{"formula": "Mg2TaAlB8", "sg": "P6/mmm", "xc": "Eliashberg theory (on r2SCAN's linear response, with PBEsol's spin-orbit correction)", "electronic heat capacity coefficient calculated with r2SCAN, after any correction for spin-orbit interaction [mJ/(mol K²)]": 6.77, "anisotropic Eliashberg Tc with the r2SCAN functional (incl. SOC correction, if any) [K]": 1.7, "λ_ep": 0.42, "r2SCAN-based isotropic Migdal–Eliashberg critical temperature corrected for spin-orbit interaction where applicable [K]": 0.9, "clean-limit London penetration depth (r2SCAN, with any spin-orbit correction) [nm]": 47, "intrinsic coherence length ξ_0 (r²SCAN, SOC-corrected where applicable) [nm]": 747}
{"formula": "B1 TiC", "xc": "r2SCAN meta-GGA", "rms group velocity of electrons at the Fermi energy [10⁵ m/s]": 6.78, "Drude plasma frequency for E ∥ a [eV]": 3.83, "plasma energy along the b direction [eV]": 3.83, "plasma energy along the c direction [eV]": 3.83}
{"formula": "CdAl4As4S", "sg": "R3m", "xc": "r2SCAN meta-GGA", "lattice thermal conductivity along the a axis at 300 K from the Boltzmann transport equation with r2SCAN [W/m-K]": 25.44, "lattice contribution to the thermal conductivity along b at 300 K (Boltzmann transport, r2SCAN meta-GGA) [W/m-K]": 25.44, "c-axis κ_lat at 300 K from first-principles Boltzmann transport (r²SCAN) [W/m-K]": 8.52, "phonon mean free path at 50% cumulative lattice thermal conductivity at 300 K (BTE, r2SCAN) [nm]": 93.2, "isotropic average of the lattice thermal conductivity tensor at 300 K without isotopic disorder (phonon Boltzmann equation, r2SCAN meta-GGA) [W/m-K]": 20.04, "relative weight of four-phonon processes in the scattering of heat-conducting phonons at 300 K (r2SCAN Boltzmann transport) [%]": 14.6}
{"formula": "Sc2Ni3Be", "sg": "R-3m", "case": "spin-orbit: if heavy", "xc": "isotropic Eliashberg theory in r2SCAN", "T_c (isotropic Migdal–Eliashberg) [K]": 0.0}
{"formula": "Ge2TeS2", "sg": "Cc", "xc": "AMSET without the carriers' screening of phonons (r2SCAN's bands fitted to HSE06's, with spin-orbit coupling)", "AMSET carrier mobility at a p-type doping level of 10¹⁹ cm⁻³ and T = 600 K [cm²/(V s)]": 5}
{"formula": "MgZn2Se3", "sg": "Cc", "xc": "r2SCAN, static, by perturbation theory", "maximum static SHG coefficient for parallel polarizations [pm/V]": 16.82, "static Kurtz–Perry effective NLO coefficient d_KP [pm/V]": 11.74}
{"formula": "calcite LuBO3", "sg": "R-3c", "xc": "r2SCAN meta-GGA", "lattice thermal conductivity along the most conductive direction at 300 K (BTE, r2SCAN) [W/m-K]": 9.43, "r2SCAN gain in phonon thermal conductivity at 300 K with all elements monoisotopic [%]": 1.41}
{"formula": "Fe7Ge", "sg": "Fm-3m", "case": "(211) surface plane", "xc": "r2SCAN meta-GGA", "surface energy per unit area [J/m2]": 2.2}
{"formula": "LiNiSnO4", "sg": "Imma", "xc": "r2SCAN+U", "largest atom-resolved magnetic moment [μB]": 1.02, "J_s [T]": 0.15, "energy by which FM order is favored over the best competing order [meV per magnetic atom]": 4}
{"formula": "Sr2CuCoN2", "sg": "Pmmm", "xc": "r2SCAN meta-GGA", "phonon mean free path at 50% cumulative lattice thermal conductivity at 300 K (BTE, r2SCAN) [nm]": 38.0, "relative weight of four-phonon processes in the scattering of heat-conducting phonons at 300 K (r2SCAN Boltzmann transport) [%]": 10.7}
{"formula": "SrS3", "sg": "Aea2", "xc": "r2SCAN+rVV10", "D_calc [g/cc]": 3.11, "decomposition energy ΔE_d (compound minus competing phases) [meV per atom]": 22, "E_coh [eV/atom]": 4.02}
{"formula": "BaHgIn", "sg": "Imm2", "case": "(031) surface plane", "xc": "r2SCAN meta-GGA", "surface energy per unit area [J/m2]": 0.6}
{"formula": "SrYCuS3", "sg": "Pnma", "xc": "a photodiode's simulation (drift-diffusion, with HSE06's gap and AMSET on r2SCAN's bands)", "photodiode 3 dB bandwidth [GHz]": 1.37, "bandwidth × quantum efficiency [GHz]": 1.37, "J_sat [A/cm²]": 121.4, "quantum efficiency at a wavelength of 355 nm [%]": 100}
{"formula": "MoO(PO4)", "sg": "P4/n", "xc": "HSE06, on the structure from r2SCAN+U+rVV10", "high-frequency dielectric constant": 3.84}
{"formula": "Mo2BeB", "sg": "Amm2", "case": "(001) surface plane", "xc": "r2SCAN meta-GGA", "surface energy per unit area [J/m2]": 3.0}
{"formula": "MnSn2O6", "sg": "P42/mnm", "xc": "r2SCAN+U", "calculated band gap [eV]": 1.3}
{"formula": "CaLa2Cu6", "sg": "P6/mmm", "xc": "r2SCAN meta-GGA", "net magnetic moment μ [Bohr magnetons per atom]": 0.0}
{"formula": "Pd5Te2", "sg": "C2/m", "xc": "r2SCAN meta-GGA", "net magnetic moment μ [Bohr magnetons per atom]": 0.0}
{"formula": "IrP3O9", "sg": "P-1", "xc": "r2SCAN+rVV10", "D_calc [g/cc]": 4.10, "decomposition energy ΔE_d (compound minus competing phases) [meV per atom]": -21, "E_coh [eV/atom]": 5.34}
{"formula": "Sr2Ga3", "sg": "Cmcm", "xc": "r2SCAN, from the Fermi surface", "mean intraband plasma frequency [eV]": 2.77}
{"formula": "HfMoGe", "sg": "Pnma", "xc": "r2SCAN meta-GGA", "ΔE_f [eV/atom]": -0.6}
{"formula": "Sc6IrO12", "sg": "R-3", "case": "temperature: 300, mass of: Ir, mass: 45.0", "xc": "Boltzmann equation in r2SCAN, with Ir's mass set to 45", "remark": "without scattering by spins", "r2SCAN Boltzmann-transport lattice thermal conductivity κ_lat at 300 K, averaged over x, y and z, with the mass of one element artificially changed [W/m-K]": 6.70, "largest eigenvalue of κ_lat (r2SCAN, phonon BTE, T = 300 K, one element's mass altered) [W/m-K]": 8.20, "κ_lat along the lowest-conductivity axis (T = 300 K, BTE, r²SCAN, mass of one atomic species changed) [W/m-K]": 5.95, "lattice thermal conductivity anisotropy κ_max/κ_min at 300 K with one element's mass changed (BTE, r2SCAN)": 1.38, "direction-averaged κ_L at 300 K without isotope scattering (r2SCAN phonon BTE, modified atomic mass for one element) [W/m-K]": 6.71, "BTE-calculated LTC along the a axis at 300 K using r2SCAN with one element assigned a different mass [W/m-K]": 5.95}
{"formula": "spinel ZnIn2O4", "xc": "HSE06 hybrid DFT", "lattice thermal conductivity κ_a at 300 K (Boltzmann transport, HSE06 hybrid functional) [W/m-K]": 16.98, "κ_L along b at 300 K (BTE, HSE06) [W/m-K]": 16.98, "HSE06 κ_ph(300 K) along the crystallographic c axis from the Peierls–Boltzmann equation [W/m-K]": 16.98, "cutoff MFP giving half of the total lattice thermal conductivity at 300 K by the BTE with the HSE06 hybrid functional [nm]": 113.6, "HSE06-BTE average κ_lat at 300 K with no isotope scattering [W/m-K]": 17.20, "proportion of heat-carrying phonon scattering due to 4-phonon interactions at 300 K (Peierls-Boltzmann equation, HSE06 hybrid functional) [%]": 5.3}
{"formula": "Cs2Mg3SnP4", "sg": "Cm", "xc": "r2SCAN meta-GGA", "lattice thermal conductivity along the most conductive direction at 300 K (BTE, r2SCAN) [W/m-K]": 3.46}
{"formula": "Pb4Zr3TeO13", "sg": "R3m", "xc": "r2SCAN+rVV10", "ΔE_f [eV/atom]": -2.4}
{"formula": "TaNb3In2C2", "sg": "P3m1", "case": "(10-10) surface plane", "xc": "r2SCAN meta-GGA", "surface energy per unit area [J/m2]": 1.9}
{"formula": "rodolicoite (FePO4)", "xc": "PBEsol+DMFT at 600 K with no U on the anions", "DMFT absorption onset (α = 5 μm⁻¹) in the insulating state [eV]": 5.0, "α(633 nm) from DMFT [per μm]": 0.0, "reflectivity at 633 nm (DMFT) [%]": 6, "energy gap of the paramagnetic state in the DFT+DMFT calculation of optical properties [eV]": 4.4, "DMFT solar absorptance of an insulating film 200 nm thick [%]": 0.00}
{"formula": "Ba3BiN", "sg": "P63/mmc", "case": "temperature: 600, bands: hse06, carriers: holes, doping: 19", "xc": "r2SCAN's bands fitted to HSE06's (without spin-orbit coupling)", "HSE06 bandgap used in the calculation [eV]": 1.47}
{"formula": "MnAl3", "sg": "P63/mmc", "experiment": "MnAl3 (phase not stated): formation enthalpy -15.3 kcal/mol (298 K)", "xc": "r2SCAN+rVV10", "ΔE_f [eV/atom]": -0.1}
{"formula": "Bi2OSe2", "sg": "P4/nmm", "case": "temperature: 600, carriers: holes, doping: 19", "xc": "r2SCAN meta-GGA", "AMSET-calculated p-type mobility at 600 K along the axis with the second-highest mobility [cm²/(V s)]": 69, "polar optical phonon (POP) fraction of intrinsic hole scattering at 600 K [%]": 96, "inverse hole lifetime due to polar phonons in the impurity-free crystal at 600 K [per ps]": 156.9, "AMSET carrier mobility at a p-type doping level of 10¹⁹ cm⁻³ and T = 600 K [cm²/(V s)]": 45, "hole conductivity σ_p from AMSET (10¹⁹ holes/cm³, 600 K) [S/cm]": 83, "p-type PF_max (AMSET, best axis, 600 K) [μW/(cm K²)]": 21.2}
{"formula": "Sc3InO", "sg": "Pm-3m", "xc": "r2SCAN+rVV10", "bulk modulus K [GPa]": 109}
{"formula": "Sc2Ni2Zn", "sg": "P4/m", "case": "(310) surface plane, no spin", "xc": "r2SCAN meta-GGA", "surface energy per unit area [J/m2]": 1.5}